Crystal, Symmetry, System, Method, Remark, Result
Sr2Pt3ZnGe4, P-4m2, -, DFT-PBEsol, -, density of states within about 0.4 eV of the Fermi energy 0.425 states/eV per atom
FeNbF6, Fm-3m, "indium on the niobium site, 1 out of 4", DFT-PBEsol, -, density of states within about 0.4 eV of the Fermi energy 0.485 states/eV per atom; spin polarization around the Fermi energy -97.66 %; total spin moment m_s of the cell 14 μ_B; largest single-site spin moment (m_max) 3.525 μ_B
TiAu2, I4/mmm, -, r²SCAN+D3(BJ), -, density of states within about 0.4 eV of the Fermi energy 0.496 states/eV per atom; spin polarization around the Fermi energy 42.24 %; largest single-site spin moment (m_max) 0.471 μ_B
Cr2CoB2, P4/mbm, "neutral vacancy on the cobalt sublattice, supercell of 40 atoms", r²SCAN+rVV10, -, density of states within about 0.4 eV of the Fermi energy 0.535 states/eV per atom; spin polarization around the Fermi energy 44.93 %; total spin moment m_s of the cell 34.17 μ_B; largest single-site spin moment (m_max) 1.744 μ_B
TaNb2Mo2Si10, Fmmm, "neutral Nb-on-Mo antisite, 45-atom cell", DFT-r2SCAN, -, density of states within about 0.4 eV of the Fermi energy 0.262 states/eV per atom
Au4InP10, R3m, "neutral vacancy on the phosphorus sublattice (site 3 of 4), supercell of 30 atoms", DFT-HSE06, -, density of states within about 0.4 eV of the Fermi energy 0.198 states/eV per atom
NaCl-type USb, -, "zirconium on the uranium site, 1 out of 16", DFT-r2SCAN, -, density of states within about 0.4 eV of the Fermi energy 1.057 states/eV per atom; spin polarization around the Fermi energy 77.75 %; total spin moment m_s of the cell 43.5 μ_B; largest single-site spin moment (m_max) 2.702 μ_B
Sc3Se, P1, "neutral Sc vacancy (13-fold site), 32-atom cell", DFT-HSE06, -, density of states within about 0.4 eV of the Fermi energy 0.782 states/eV per atom
MnPt2Ni4, P-1, -, DFT-HSE06, "doubtful: the run may have ended in a false, metastable or unconverged electronic or spin state", density of states within about 0.4 eV of the Fermi energy 0.340 states/eV per atom; spin polarization around the Fermi energy -27.71 %; largest single-site spin moment (m_max) 4.145 μ_B
Sc3NiZn2, C2/m, -, DFT-r2SCAN, -, density of states within about 0.4 eV of the Fermi energy 0.666 states/eV per atom
LaOs2B2, Fddd, "neutral vacancy on the boron sublattice, supercell of 30 atoms", r²SCAN+SOC, -, density of states within about 0.4 eV of the Fermi energy 0.469 states/eV per atom
Ag12Zn3Ga, P4/mmm, "neutral vacancy on the silver sublattice (site 4 of 5), supercell of 32 atoms", AM05, -, density of states within about 0.4 eV of the Fermi energy 0.284 states/eV per atom